BaRhIrGe2 (I-4m2)
functional: DFT-r2SCAN
V_zz at the Ir nucleus: 10.1 ×10²¹ V/m²
η_Q(Ir): 0.00
magnitude of C_Q(Ir): 200 MHz
highest nuclear quadrupole resonance frequency of iridium: 100 MHz

HgTaI6 (C2/m)
functional: r2SCAN+rVV10 shifted to the HSE06 gap
optical constant n at 589 nm: 2.26